Calculated properties

Compound; Symmetry; System; Functional; Remark; Work function [eV]
trigonal La3BiSe2(10-10) slab; P-3m1; 11.4 Å thick; DFT (PBEsol); -; 3.0
tetragonal ScHfSn(100) slab; P4/nmm; 6.3 Å thick; HISS; -; 3.7
monoclinic Zr2WTiTe8; C2/m; atomically thin sheet, 2L; DFT-LDA; -; 5.0
hexagonal Y3RuIn3Ge2(10-10) slab; P-62m; 18.8 Å thick; r2SCAN meta-GGA; -; 3.2
tetragonal CrPd4(110) slab; I4/m; 4.3 Å thick; HSE06 hybrid DFT; not the ground state; 4.6
HfTaCN; P3m1; (11-20) surface, 9.3 Å film; DFT (PBEsol); -; 3.9
tetragonal HfZr2TiN4(110) slab; P4mm; 11.2 Å thick; DFT (PBEsol); -; 2.5
tetragonal Ti5CN4(110) slab; I4/mmm; 6.3 Å thick; TM; -; 3.0
Mg3YCu3; -; (0001)-oriented slab, film thickness ~9 Å, plane indexed on the ordered lattice; DFT (PBEsol); -; 3.7
BaYZn2Ge2; -; (11-20)-oriented slab, film thickness ~8 Å, plane indexed on the ordered lattice; r2SCAN meta-GGA; -; 3.3
TaSn2Se6; -; sheet; DFT (PBEsol); -; 5.2
orthorhombic Y2Cu2Ga(110) slab; Cmmm; 11.6 Å thick; optPBE-vdW; -; 3.3
RuAl2; Fddd; (100) surface, 8.2 Å film; DFT-LDA; -; 4.8
cubic PdCuZnAl(110) slab; F-43m; 10.6 Å thick; r2SCAN meta-GGA; -; 4.8
tetragonal Pt4Ag5(100) slab; I4/mmm; 8.5 Å thick; r2SCAN meta-GGA; -; 4.6
trigonal Co2Si3(0001) slab; P-3m1; 9.3 Å thick; r2SCAN meta-GGA; doubtful: a missing or small moment may come from starting with too little spin, or none; 4.7
tetragonal In4GaAsSb4(100) slab; I-4m2; 6.7 Å thick; DFT (PBEsol); doubtful; 4.5
monoclinic MgZnGa(010) slab; C2/m; 8.5 Å thick; DFT (PBEsol); -; 4.4
hexagonal Mg3Ir2CuIn3(10-10) slab; P-62m; 19.8 Å thick; vdW-DF-cx; -; 3.9
orthorhombic CoNiSi4(100) slab; Pmmn; 7.5 Å thick; DFT (PBEsol); -; 5.1
tetragonal Mo2IrCo(110) slab; P4/mmm; 7.6 Å thick; DFT (PBEsol); -; 4.7
tetragonal Mg2Rh3In(101) slab; P4/mmm; 11.9 Å thick; r2SCAN meta-GGA; -; 3.8
tetragonal La5AgZn4(110) slab; P4/mmm; 7.9 Å thick; DFT (PBEsol); doubtful: the cells may differ in a second way, such as a distortion that only some of them made, so their differences needn't come from the stated change; 3.2
tetragonal Cr8Co(110) slab; I4/mmm; 11.9 Å thick; DFT (PBEsol); doubtful; 5.1
monoclinic Hf5Zr2N2(010) slab; C2/m; 6.6 Å thick; r2SCAN meta-GGA; -; 3.5
LaAg2Sn2; I4/mmm; (100) surface, 6.8 Å film; DFT (PBEsol); -; 3.9
orthorhombic Au2Al(010) slab; Cmc21; 8.8 Å thick; GAM; -; 4.5
hexagonal YNi2In(10-10) slab; P63/mmc; 11.3 Å thick; r2SCAN+rVV10; -; 3.5
cubic MgCu2In(110) slab; Fm-3m; 11.1 Å thick; r2SCAN meta-GGA; -; 4.2
monoclinic Ta2Mo3S5Se5; Cm; atomically thin sheet, 1L; r2SCAN meta-GGA; doubtful; 5.7
CoAlCl6; -; neutral Cl vacancy in a sheet, 32-atom cell; r2SCAN+rVV10; doubtful: the run may have ended in a false, metastable or unconverged electronic or spin state; 7.0
ThPd2Ge2; I4/mmm; (100) surface, 4.3 Å film; r2SCAN meta-GGA; -; 4.4